First-principles data

| formula | system | functional | average Zn–O bond distance for coordinated carboxy groups [Å] | average distance from zinc to the coordinated amino nitrogen [Å] | number of hydrogen bonds donated to outer-sphere water molecules | nHB accepted from outer-shell waters |
|---|---|---|---|---|---|---|
| [Zn(C10H13N2O8)]⁻ in aqueous solution | octahedral, singlet, ligand bound by 2 amine N and 4 carboxyl O, protonated at carboxyl O; ligand, in any protonation state: ethylenediaminetetraacetate | B3LYP-D4/C-PCM with 12 explicit outer waters | 2.088 | 2.210 | 1 | 9 |